Calculated properties

Pb2ZrGeN4 (Cm, #8), at a pressure of 5 GPa by PBEsol -> m_h* (harmonic average over directions) 0.714 m0
PrVO3 (Pm-3m, #221) by PBEsol (remark: doubtful: the run may have ended in a false, metastable or unconverged electronic or spin state) -> mean density of states in a window of roughly ±0.2 eV centred on E_F 1.780 states/eV per atom, spin polarisation near the Fermi level 77.49 %
Cd4Zn2S3Se3 (P3m1, #156) by Stillinger-Weber (force field) -> arithmetic mean of the Voigt and Reuss shear moduli 35.54 GPa, Young's modulus (Voigt–Reuss–Hill average) 89.86 GPa, elastic constant C11 116.6 GPa, elastic constant C12 42.12 GPa, elastic constant C13 35.23 GPa, elastic constant C33 113.7 GPa
SiSn (P63mc) by GFN1-xTB (tight binding) -> arithmetic mean of the Voigt and Reuss shear moduli 21.87 GPa, Young's modulus (Voigt–Reuss–Hill average) 58.85 GPa, elastic constant C11 90.68 GPa, elastic constant C12 51.54 GPa, elastic constant C13 41.53 GPa, elastic constant C33 123.9 GPa